DFT results

Q: What does DD-PBE0 give for one N atom replacing one O atom in amorphous In-Ga-Zn oxide (In:Ga:Zn atomic ratio 2:1:2) (O site with d(O–Ga) = 1.80 Å, d(O–Zn) = 1.96 Å, d(O–In) = 2.10 Å in the defect-free cell) (remark: a learned potential made the glass; not checked against measurements, and a related check on crystals missed; a single hole may be bound too weakly; one site in one model)?
A: The (0/+) donor level below the conduction band is 1.58 eV, the (-/0) acceptor level below the conduction band is 0.85 eV, the (0/+) donor level above the valence band is 1.52 eV and the (-/0) acceptor level above the valence band is 2.25 eV.

Q: What does r2SCAN give for interstitial H in amorphous In-Ga-Zn-O with an In:Ga:Zn atomic ratio of 5:1:3 (168-atom model no. 4) (remark: a learned potential made the glass; not checked against measurements; the RPA puts such levels lower in energy)?
A: The position of the (+1/-1) defect level below the bottom of the conduction band (energetically most favourable site for each charge, hydride centres only at -1) is -1.32 eV.

Task: estimate the DD-PBE0 result for Cl on O's site in amorphous InGaZnO4 (cooled at 3 K/ps) (at an O site originally bonded to Ga at 1.89 Å, Ga at 1.89 Å, Ga at 1.92 Å) (remark: a learned potential made the glass; not checked against measurements; one site in one model; includes a lasting rearrangement of the glass).
Answer: (-/+) transition level below the conduction band -0.40 eV

Task: estimate the HSE06 (relaxed in HSE06) result for interstitial H in amorphous In-Ga-Zn oxide (In:Ga:Zn = 1:1:4) (156-atom sample no. 3) (remark: a learned potential made the glass; not checked against measurements; the RPA puts such levels lower in energy).
Answer: position of the (+1/-1) defect level below the bottom of the conduction band (energetically most favourable site for each charge, hydride centres only at -1) -0.77 eV and energy of the conduction band minimum relative to the (+1/-1) transition level, between each charge state's most favourable site -0.66 eV

Task: estimate the DD-PBE0 result for one N atom replacing one O atom in amorphous In-Ga-Zn oxide (In:Ga:Zn atomic ratio 2:1:3) (at an O position whose bonds measured 1.88 and 1.92 Å to Zn and 2.04 Å to In before the defect was introduced) (remark: a learned potential made the glass; not checked against measurements, and a related check on crystals missed; a single hole may be bound too weakly; one site in one model).
Answer: (-/0) acceptor level below the conduction band 0.48 eV and (-/0) acceptor level above the valence band 2.57 eV

Q: What does HISS give for hydrogen interstitial defect in a-In-Ga-O, In/Ga = 1/2 (180-atom model no. 1) (remark: a learned potential made the glass; not checked against measurements)?
A: The position of the (+1/-1) defect level below the bottom of the conduction band (energetically most favourable site for each charge, hydride centres only at -1) is -0.31 eV and the energy of the conduction band minimum relative to the (+1/-1) transition level, between each charge state's most favourable site is 0.03 eV.

Q: What does r2SCAN give for Cl on O's site in amorphous In-Ga-Zn oxide (In:Ga:Zn = 1:1:2) (at an O site originally bonded to Zn at 1.98 Å, In at 2.11 Å, Zn at 2.13 Å, In at 2.21 Å) (remark: a learned potential made the glass; not checked against measurements; one site in one model; in a larger cell the conduction band may take its electrons)?
A: The (-/+) transition level below the conduction band is -1.45 eV.

Task: estimate the HSE06 (relaxed in HSE06) result for oxygen interstitial defect in a-Ga-Zn-O, Ga/Zn = 2/1 (site forming a peroxide O–O dimer in charge state 0, first O bound to Ga (1.85 Å) and Ga (1.97 Å), second to Zn (2.03 Å) and Ga (2.13 Å)) (remark: a learned potential made the glass; not checked against measurements, and a related check on crystals missed; one site in one model).
Answer: (-/0) acceptor level below the conduction band 0.80 eV, (2-/-) double acceptor level below the conduction band 2.18 eV, (2-/0) transition level above the valence band 1.41 eV, (-/0) acceptor level above the valence band 2.10 eV and (2-/-) double acceptor level above the valence band 0.71 eV

Task: estimate the HSE06 (relaxed in HSE06) result for the N-for-O substitution in amorphous In-Zn oxide with 1 In to every 2 Zn (O site originally coordinated by three Zn atoms at 1.86, 1.90 and 1.90 Å) (remark: a learned potential made the glass; not checked against measurements, and a related check on crystals missed; the RPA puts such levels lower in energy; one site in one model).
Answer: (-/+) transition level below the conduction band 0.43 eV

Q: What does DD-PBE0 give for N on O's site in amorphous In-Ga-Zn oxide (In:Ga:Zn = 2:2:1) (at an O site originally bonded to In at 2.04 Å, In at 2.06 Å, In at 2.07 Å) (remark: a learned potential made the glass; not checked against measurements, and a related check on crystals missed; one site in one model)?
A: The (-/+) transition level below the conduction band is 1.47 eV and the (-/+) transition level above the valence band is 1.88 eV.

Task: estimate the DD-PBE0 result for interstitial molecular O2 in amorphous In-Ga-Zn-O with In:Ga:Zn of 5:1:6 (at a site beside a void where it rests at charge 0 as a triplet O2 molecule, with O bonded to In at 2.64 Å, and O bonded to Zn at 2.29 Å, Zn at 2.38 Å) (remark: a learned potential made the glass; not checked against measurements, and a related check on crystals missed; one site in one model; includes a lasting rearrangement of the glass).
Answer: (2-/0) transition level below the conduction band 1.08 eV, (-/0) acceptor level below the conduction band 0.99 eV and (2-/-) double acceptor level below the conduction band 1.16 eV

Q: What does HSE06 (relaxed in HSE06) give for interstitial molecular O2 in amorphous In-Ga-Zn-O with In:Ga:Zn of 3:2:1 (site next to a void, relaxing at q = 0 to triplet O2 with no O–metal bonds) (remark: a learned potential made the glass; not checked against measurements, and a related check on crystals missed; one site in one model; includes a lasting rearrangement of the glass)?
A: The (2-/0) transition level below the conduction band is 0.07 eV and the (2-/-) double acceptor level below the conduction band is 0.32 eV.

Q: What does HSE06 (relaxed in HSE06) give for the fluorine-on-oxygen substitutional defect in Ga2O3 (amorphous) (at the oxygen site with four gallium nearest neighbours at 1.86, 1.94, 2.05 and 2.08 Å prior to defect formation) (remark: a learned potential made the glass; not checked against measurements; one site in one model; the ion has left its site, so it's more like an interstitial near a neutral vacancy; a lower form of another sort isn't counted)?
A: The (-/+) transition level below the conduction band is 0.04 eV.

Task: estimate the HSE06 result for O2 as a molecular interstitial in an amorphous oxide with cation composition In:Ga = 3:1 (adjacent to a void, where the 0 charge state is a spin-triplet O2 molecule with one O coordinated to In at 2.64 Å and the other to no cation) (remark: a learned potential made the glass; not checked against measurements, and a related check on crystals missed; one site in one model).
Answer: (2-/0) transition level below the conduction band 0.35 eV, (-/0) acceptor level below the conduction band 0.51 eV and (2-/-) double acceptor level below the conduction band 0.19 eV

Q: What does DD-PBE0 give for the F-for-O substitution in amorphous In-Ga oxide with 2 In to every 1 Ga (O site originally coordinated by Ga (1.81 Å) and two In (2.14 and 2.28 Å)) (remark: a learned potential made the glass; not checked against measurements; one site in one model)?
A: The (-/+) transition level below the conduction band is -1.23 eV.

Task: estimate the HISS result for the F-for-O substitution in amorphous Ga-Zn oxide with 5 Ga to every 1 Zn (O site originally coordinated by three Ga atoms at 1.83, 1.84 and 1.92 Å) (remark: a learned potential made the glass; not checked against measurements; one site in one model; the ion has left its site, so it's more like an interstitial near a neutral vacancy).
Answer: (-/+) transition level below the conduction band 0.61 eV

Task: estimate the HSE06 (relaxed in HSE06) result for the N-for-O substitution in amorphous In-Zn oxide with 2 In to every 1 Zn (at the oxygen site with four indium nearest neighbours at 2.07, 2.15, 2.23 and 2.52 Å prior to defect formation) (remark: a learned potential made the glass; not checked against measurements, and a related check on crystals missed; the RPA puts such levels lower in energy; one site in one model).
Answer: (-/+) transition level below the conduction band 0.20 eV

Q: What does HSE06 give for interstitial O in amorphous In-Ga-Zn-O with an In:Ga:Zn atomic ratio of 1:4:1 (at a site where it rests at charge 0 as a peroxide ion, with O bonded to Zn at 1.96 Å, Ga at 2.08 Å, and O bonded to Ga at 1.88 Å, Zn at 2.08 Å) (remark: a learned potential made the glass; not checked against measurements, and a related check on crystals missed; the RPA puts such levels lower in energy; one site in one model)?
A: The (2-/0) transition level below the conduction band is 0.82 eV.

Task: estimate the HSE06 result for oxygen interstitial defect in a-In-Zn-O, In/Zn = 1/1 (at a site where it rests at charge 0 as a peroxide ion, with O bonded to Zn at 2.08 Å, In at 2.18 Å, and O bonded to Zn at 1.96 Å, In at 2.19 Å, Zn at 2.36 Å) (remark: a learned potential made the glass; not checked against measurements, and a related check on crystals missed; the RPA puts such levels lower in energy; one site in one model).
Answer: (2-/0) transition level below the conduction band 0.67 eV

Task: estimate the DD-PBE0 result for one Cl atom replacing one O atom in amorphous In-Ga-Zn oxide (In:Ga:Zn atomic ratio 1:3:2) (at an O position whose bonds measured 1.84 and 1.85 Å to Ga and 1.99 Å to Zn before the defect was introduced) (remark: a learned potential made the glass; not checked against measurements; one site in one model; includes a lasting rearrangement of the glass).
Answer: (-/+) transition level below the conduction band 0.34 eV

Q: What does HISS give for a hole-induced peroxide defect (self-trapped holes, net charge +2) in amorphous In-Ga-Zn oxide of atomic ratio In:Ga:Zn = 4:2:3 (location: within a few Å of O (VBM site), original bonds: In 2.10 Å, In 2.11 Å, In 2.17 Å, Zn 2.34 Å) (remark: a learned potential made the glass; not checked against measurements, and a related check on crystals missed; one site in one model)?
A: The (0/2+) transition level below the conduction band is 2.00 eV and the (0/2+) transition level above the valence band is 1.32 eV.

Q: What does r2SCAN give for one N atom replacing one O atom in amorphous In-Ga-Zn oxide (In:Ga:Zn atomic ratio 10:1:1) (O site with d(O–Ga) = 1.83 Å, d(O–Zn) = 1.94 Å, d(O–In) = 2.13 Å in the defect-free cell) (remark: a learned potential made the glass; not checked against measurements, and a related check on crystals missed; the RPA puts such levels lower in energy; one site in one model; may include the glass's own relaxation)?
A: The (-/+) transition level below the conduction band is -0.05 eV.

Q: What does HSE06 (relaxed in HSE06) give for V_O in a-In-Ga-Zn-O (In:Ga:Zn = 2:1:1) (171-atom model no. 1) (remark: a learned potential made the glass; not checked against measurements; the RPA puts such levels lower in energy; corrected for the glass's own relaxation)?
A: The energy of the conduction band minimum relative to the (+2/0) transition level, between each charge state's most favourable site is -0.17 eV.

Task: estimate the r2SCAN result for O2 as a molecular interstitial in an amorphous oxide with cation composition In:Zn = 5:1 (site next to a void, relaxing at q = 0 to triplet O2 with no O–metal bonds) (remark: a learned potential made the glass; not checked against measurements, and a related check on crystals missed; one site in one model).
Answer: (2-/0) transition level below the conduction band 0.31 eV

Task: estimate the r2SCAN result for O2 as a molecular interstitial in an amorphous oxide with cation composition In:Zn = 1:5 (averaged over sites lining the voids) (remark: a learned potential made the glass; not checked against measurements, and a related check on crystals missed).
Answer: (2-/-) double acceptor level below the conduction band 0.11 eV

Q: What does HISS give for one F atom replacing one O atom in amorphous In-Ga-Zn oxide (In:Ga:Zn atomic ratio 2:3:1) (O site with bonds of 1.91 Å to Ga, 1.95 and 1.98 Å to Zn and 2.20 Å to In before substitution) (remark: a learned potential made the glass; not checked against measurements; one site in one model; the ion has left its site, so it's more like an interstitial near a neutral vacancy; a lower form of another sort isn't counted)?
A: The (-/+) transition level below the conduction band is 0.15 eV.

Q: What does HSE06 give for an O vacancy holding one H in amorphous In-Zn oxide (In:Zn = 1:3) (mean over 9 sites with 1×In + 3×Zn around each) (remark: a learned potential made the glass; not checked against measurements; the RPA puts such levels lower in energy; some of its traps are shallow in r2SCAN, and may ionise in a larger cell)?
A: The (-/+) transition level below the conduction band is -0.98 eV.

Q: What does HSE06 give for one F atom replacing one O atom in amorphous In-Ga-Zn oxide (In:Ga:Zn atomic ratio 1:2:1) (at an O position whose bonds measured 1.85 and 1.86 Å to Ga and 2.22 Å to In before the defect was introduced) (remark: a learned potential made the glass; not checked against measurements; one site in one model)?
A: The (-/+) transition level below the conduction band is -0.56 eV.

Q: What does DD-PBE0 give for interstitial O in amorphous Ga-Zn oxide (Ga:Zn = 1:2) (at a site where it rests at charge 0 as a peroxide ion, with O bonded to Ga at 1.90 Å, Zn at 2.08 Å, and O bonded to Zn at 1.92 Å, Zn at 1.98 Å) (remark: a learned potential made the glass; not checked against measurements, and a related check on crystals missed; a single hole may be bound too weakly; one site in one model; a lower form of another sort isn't counted)?
A: The (-/0) acceptor level below the conduction band is 0.97 eV, the (2-/-) double acceptor level below the conduction band is 2.14 eV, the (-/0) acceptor level above the valence band is 2.81 eV and the (2-/-) double acceptor level above the valence band is 1.64 eV.

Task: estimate the HISS result for H interstitial defect in amorphous In2O3 (mean over samples) (remark: a learned potential made the glass; not checked against measurements; some of its traps are shallow in r2SCAN, and may ionise in a larger cell).
Answer: energy of the conduction band minimum relative to the (+1/-1) transition level, between each charge state's most favourable site -0.70 eV

Task: estimate the HSE06 result for V_OH defect (one H inside an O vacancy) in a-In-Ga-Zn-O with In:Ga:Zn = 4:1:1 (mean over 3 sites with 3×In + 1×Zn around each) (remark: a learned potential made the glass; not checked against measurements; the RPA puts such levels lower in energy; leaves out sites that trap nothing; some of its traps are shallow in r2SCAN, and may ionise in a larger cell).
Answer: (-/+) transition level below the conduction band -1.11 eV and E_CBM − ε(+1/-1), with any energy-lowering hop made in each charge state -1.18 eV